The reaction Ge-Ge + H2O → Ge-OH + H-Ge of one molecule with one Ge-Ge bond in GeSe in non-crystalline form (transition state, at a typical 2.5 Å Ge–Ge bond, attacked Ge bonded to 2 Se and 2 Ge, leaving Ge to 2 Se and 2 Ge at 92°, 99° and 144° to the bond) was studied in r2SCAN+rVV10 (remark: a learned potential made the glass), where its imaginary normal-mode frequency with the remainder of the glass matrix immobilized equals 910 cm⁻¹, its Ge···Ge separation between the attacked centre and the departing atom equals 3.60 angstrom, its separation between the Ge under attack and the incoming molecule's O equals 1.87 angstrom, its O–H distance (O from the molecule, H the transferred atom) equals 1.35 angstrom and its d(Ge_leaving–H_transferred) equals 1.65 angstrom.
Within r2SCAN+rVV10, the reaction Hf-O + CH3OH → Hf-OCH3 + H-O of one molecule with one Hf-O bond in HfSiO₄ in non-crystalline form (at the TS of a reactive Hf–O bond of 1.87 Å, one chosen for a low product, attacked Hf bound to 6 O, leaving O bound to 2 Hf, angle 149° to the bond) (remark: a learned potential made the glass; other bonds change too; the attacked bond doesn't fully break) is found to have an imaginary normal-mode frequency with the remainder of the glass matrix immobilized of 791 cm⁻¹, a separation between the Hf under attack and the departing O of 2.00 angstrom, a separation between the Hf under attack and the incoming molecule's O of 2.20 angstrom, an O–H distance (O from the molecule, H the transferred atom) of 1.11 angstrom and a d(O_leaving–H_transferred) of 1.40 angstrom.
Within r2SCAN+rVV10, the reaction Nb-O + HF → Nb-F + H-O of one molecule with one Nb-O bond in Nb₂O₅ in non-crystalline form (transition state for attack on a representative 2 Å Nb–O bond, attacked Nb coordinated by 6 O, leaving O by 2 Nb at 163° to that bond) (remark: a learned potential made the glass; other bonds change too; the attacked bond doesn't fully break) is found to have an imaginary normal-mode frequency with the remainder of the glass matrix immobilized of 463 cm⁻¹, a separation between the Nb under attack and the departing O of 2.23 angstrom, a separation between the Nb under attack and the incoming molecule's F of 2.71 angstrom, a F–H distance (F from the molecule, H the transferred atom) of 1.18 angstrom and a d(O_leaving–H_transferred) of 1.23 angstrom.
The reaction Si-O + H2O → Si-OH + H-O of one molecule with one Si-O bond in TiSi₂O₆ in non-crystalline form (at the TS of one bond taken as typical, 1.61 Å long, attacked Si 4-fold coordinated by O, leaving O attached to 1 Si and 1 Ti at 139° from the bond) was studied in r2SCAN+rVV10 (remark: a learned potential made the glass; other bonds change too; the attacked bond doesn't fully break; a higher saddle may lie on the way), where its imaginary normal-mode frequency with the remainder of the glass matrix immobilized equals 185 cm⁻¹, its separation between the Si under attack and the departing O equals 1.72 angstrom, its separation between the Si under attack and the incoming molecule's O equals 2.48 angstrom, its O–H distance (O from the molecule, H the transferred atom) equals 2.24 angstrom and its d(O_leaving–H_transferred) equals 0.98 angstrom.
The reaction Ge-Se + HBr → Ge-Br + H-Se of one molecule with one Ge-Se bond in GeSe₂ in non-crystalline form (transition state for attack on a representative 2.36 Å Ge–Se bond, attacked Ge coordinated by 4 Se, leaving Se by 2 Ge at 102° to that bond) was studied in r2SCAN+rVV10 (remark: a learned potential made the glass), where its imaginary normal-mode frequency with the remainder of the glass matrix immobilized equals 168 cm⁻¹, its separation between the Ge under attack and the departing Se equals 2.55 angstrom, its separation between the Ge under attack and the incoming molecule's Br equals 2.91 angstrom, its Br–H distance (Br from the molecule, H the transferred atom) equals 1.99 angstrom and its d(Se_leaving–H_transferred) equals 1.57 angstrom.
Within r2SCAN+rVV10, the reaction C=C + NH3 → C(NH2)-CH of one molecule with one C=C bond in hydrogen-containing amorphous carbon (36 at.% H, cell formula C₉₆H₅₄) (at one 1.35 Å bond picked as typical, with the attacked C bonded to 3 C, and the double bond's other C to 1 H and 2 C at angles of 120° and 124° to the bond, at the transition state) (remark: the glass is a bond-switching model) is found to have an imaginary normal-mode frequency with the remainder of the glass matrix immobilized of 1160 cm⁻¹, a distance from the attacked C to the double bond's other C of 1.52 Å, a separation between the C under attack and the incoming molecule's N of 1.53 angstrom, a N–H distance (N from the molecule, H the transferred atom) of 1.14 angstrom and a distance from the double bond's other C to the transferred H of 1.62 Å.
The reaction Si-N + H2S → Si-SH + H-N of one molecule with one Si-N bond in Si₂N₂O in non-crystalline form (transition state, 1.73 Å bond chosen as representative, attacked site SiO_1N_3, leaving N bound to 3 Si at 108° and 111° to the reacting bond) was studied in r2SCAN+rVV10 (remark: a learned potential made the glass; the attacked bond doesn't fully break), where its imaginary normal-mode frequency with the remainder of the glass matrix immobilized equals 1335 cm⁻¹, its separation between the Si under attack and the departing N equals 1.85 angstrom, its separation between the Si under attack and the incoming molecule's S equals 2.26 angstrom, its S–H distance (S from the molecule, H the transferred atom) equals 1.80 angstrom and its d(N_leaving–H_transferred) equals 1.34 angstrom.
Within r2SCAN+rVV10, the reaction Si-Si + HCl → Si-Cl + H-Si of one molecule with one Si-Si bond in amorphous Si₄₀O₇₀ cell representing SiOₓ at x = 1.75 (at one 2.3 Å bond picked for a low product, with the attacked Si bonded to 3 O and 1 Si, and the leaving Si to 3 O and 1 Si at angles of 110°, 110° and 111° to the bond, at the transition state) (remark: the glass is a bond-switching model; other bonds change too; the highest of 2 saddles) is found to have an imaginary normal-mode frequency with the remainder of the glass matrix immobilized of 386 cm⁻¹, a Si···Si separation between the attacked centre and the departing atom of 2.67 angstrom, a separation between the Si under attack and the incoming molecule's Cl of 3.13 angstrom, a Cl–H distance (Cl from the molecule, H the transferred atom) of 2.11 angstrom and a d(Si_leaving–H_transferred) of 1.61 angstrom.
Within r2SCAN+rVV10, the reaction S-S + H2 → S-H + H-S of one molecule with one S-S bond in GeS₂ in non-crystalline form (at one 2.06 Å bond picked for a low transition state, for a low product and as typical, with the attacked S bonded to 1 S and 1 Ge, and the leaving S to 1 S and 1 Ge at an angle of 101° to the bond, at the transition state) (remark: a learned potential made the glass; other bonds change too) is found to have an imaginary normal-mode frequency with the remainder of the glass matrix immobilized of 521 cm⁻¹, a S···S separation between the attacked centre and the departing atom of 3.15 angstrom, an interatomic distance from the attacked S center to the attacking H of the reacting molecule of 1.97 angstrom, a H···H distance (attacking atom of the molecule to transferred atom) of 0.85 angstrom and a d(S_leaving–H_transferred) of 1.95 angstrom.
The reaction Sn-O + CH3OH → Sn-OCH3 + H-O of one molecule with one Sn-O bond in SnO₂ in non-crystalline form (at the top of the barrier, for one 1.93 Å bond picked for a low TS, first shell of attacked Sn: 5 O, of leaving O: 2 Sn, angle at that O: 141°) was studied in r2SCAN+rVV10 (remark: a learned potential made the glass; other bonds change too; the attacked bond doesn't fully break), where its imaginary normal-mode frequency with the remainder of the glass matrix immobilized equals 838 cm⁻¹, its separation between the Sn under attack and the departing O equals 2.24 angstrom, its separation between the Sn under attack and the incoming molecule's O equals 2.14 angstrom, its O–H distance (O from the molecule, H the transferred atom) equals 1.23 angstrom and its d(O_leaving–H_transferred) equals 1.20 angstrom.
Within r2SCAN+rVV10, the reaction As-Se + HCl → As-Cl + H-Se of one molecule with one As-Se bond in As₂Se₃ in non-crystalline form (transition state for attack on a representative 2.42 Å As–Se bond, attacked As coordinated by 3 Se, leaving Se by 2 As at 100° to that bond) (remark: a learned potential made the glass; a higher saddle may lie on the way) is found to have an imaginary normal-mode frequency with the remainder of the glass matrix immobilized of 48 cm⁻¹, a separation between the As under attack and the departing Se of 2.92 angstrom, a separation between the As under attack and the incoming molecule's Cl of 2.52 angstrom, a Cl–H distance (Cl from the molecule, H the transferred atom) of 2.87 angstrom and a d(Se_leaving–H_transferred) of 1.50 angstrom.